DFT results

Compound & Symmetry & System & Theory & Remark & Result \\
\hline
Si & Fd$\bar{3}$m & interstitial Ni at the Frank partial of vacancy type, Burgers vector 1/3⟨111⟩, line along ⟨110⟩, fault plane (111), core structure: 5/7 ring, with every atom fourfold, one defect per 15.4 Å of line & HSE06 on r2SCAN geometries & the same calculation in r2SCAN missed its lab check & binding energy to the dislocation (positive if they attract, Fermi level 0.17 eV above the valence band) 0.66 eV; binding energy to the dislocation (positive if they attract, Fermi level 0.92 eV above the valence band) 0.66 eV \\
SiC & P63mc & Nb on Si's site at the C core of the basal 30° Shockley partial, 4H polytype, Burgers vector 1/3⟨1-100⟩, line along ⟨11-20⟩, glide plane (0001), core structure: glide set, with its core atoms paired along the line, one defect per 12.3 Å of line & r2SCAN meta-GGA & this method missed its lab check in Si; the core shifts or is rebuilt, so it depends on the defects' spacing & binding energy to the dislocation (positive if they attract, Fermi level 0.44 eV above the valence band) 0.80 eV; binding energy to the dislocation (positive if they attract, Fermi level 1.85 eV above the valence band) 2.45 eV \\
GaN & P63mc & F on N's site at the threading edge (a-type) dislocation, Burgers vector 1/3⟨11-20⟩, line along [0001], glide plane (1-100), core structure: 5/7 ring, one defect per 10.4 Å of line & HSE06 on r2SCAN geometries & the same calculation in r2SCAN missed its lab check in Si & binding energy to the dislocation (positive if they attract, Fermi level 1.6 eV above the valence band) 2.42 eV; binding energy to the dislocation (positive if they attract, Fermi level 2.8 eV above the valence band) 4.58 eV \\
GaAs & F$\bar{4}$3m & Au_Ga at the perfect screw dislocation, Burgers vector 1/2⟨110⟩, line along ⟨110⟩, core structure: glide set, reconstructed with a double period, one defect per 16.0 Å of line & r2SCAN meta-GGA & this method missed its lab check in Si & binding energy to the dislocation (positive if they attract, Fermi level 0.14 eV above the valence band) 1.30 eV; binding energy to the dislocation (positive if they attract, Fermi level 0.79 eV above the valence band) 0.82 eV \\